Simulation summary

DFT (PBEsol) run on Ag1 Li1 Y2 in No. 123 finished: Debye characteristic temperature from elastic data = 258.5 K
DFT (PBEsol) run on Mo1 N2 Ti1 in No. 59 finished: Debye characteristic temperature from elastic data = 834.1 K
DFT-LDA run on SnHfO3 in R3m finished: Debye characteristic temperature from elastic data = 372.6 K
DFT (PBEsol) run on In1 N2 Sc1 in No. 141 finished: Debye characteristic temperature from elastic data = 605.1 K
DFT-LDA run on Sc1 Sn2 in No. 63 finished: Debye characteristic temperature from elastic data = 300.6 K
DFT (PBEsol) run on Br2 Cs3 I1 in No. 164 finished: Debye characteristic temperature from elastic data = 106.2 K
Stillinger-Weber (force field) run on S1 Se2 Te1 Zn4 in No. 6 finished: Debye characteristic temperature from elastic data = 301.4 K
HSE06 hybrid DFT run on Cl1 K1 O2 Se1 in No. 11 finished: Debye characteristic temperature from elastic data = 132.1 K
DFT (PBEsol) run on LiHf2Ti in P4/mmm finished: Debye characteristic temperature from elastic data = 250.1 K
DFT (PBEsol) run on Mg2 S1 Te4 Zn3 in No. 160 finished: Debye characteristic temperature from elastic data = 208.8 K
DFT (PBEsol) run on Si6 Ta1 V2 in No. 21 finished: Debye characteristic temperature from elastic data = 680.4 K
DFT (PBEsol) run on NiAuAgIn in I-4m2 finished: Debye characteristic temperature from elastic data = 211.3 K